Compound; Symmetry; Case; Method; Result; experimental value
tetragonal Pd2AgGa intermetallic; P4/mmm; -; LDA; density of states N(E) averaged over approximately E_F ± 0.4 eV 0.302 states/eV per atom; -
orthorhombic silver tin telluride (AgSn2Te3); Immm; -; rMS-RPBEl; density of states N(E) averaged over approximately E_F ± 0.2 eV 0.380 states/eV per atom; -
Ta3Pd2; I4/mmm; on the lattice of V3Pd2; HSE06; density of states N(E) averaged over approximately E_F ± 0.2 eV 0.462 states/eV per atom; -
rhombohedral Al4CdAs4Se; R3m; -; HSE06; computed energy gap 2.25 eV; -
rhombohedral HfTeH2; R-3m; -; optB88-vdW; "Hill-averaged shear modulus G_H 25.54 GPa; VRH-averaged elastic modulus E 64.64 GPa; C11 160.6 GPa; C12 41.98 GPa; C13 11.33 GPa; C33 46.59 GPa"; -
tetragonal magnesium zinc sulfide (MgZnS2); I-42d; -; PBEsol; atomic volume 20.8 A^3/atom; -
CoTe; P63/mmc; -; PBEsol; "mass density 9.272 g cm⁻³; average nearest-neighbor distance ⟨d_NN⟩ 2.576 angstrom; unit-cell parameter a 3.851 angstrom; cell parameter along the c axis 5.203 angstrom; average of the 6 shortest interatomic distances from the Te site 2.576 angstrom"; density = 8.77 g/cm³ (B8), a = 3.886, c = 5.36 Å (NiAs type)
hexagonal silver selenide (Ag5Se); P-62m; -; PBEsol; computed energy gap 0.00 eV; -